Q: What does HISS give for a regular Si-Si bond with added 2 F near the interface of SiO2 on relaxed Si0.25Ge0.75(001) (0.7 Å into the Si0.25Ge0.75 from interface 2) (remark: one site in one model; shallow levels aren't counted)?
A: The charge state stable throughout the band gap of Si0.25Ge0.75 is 0.00 e.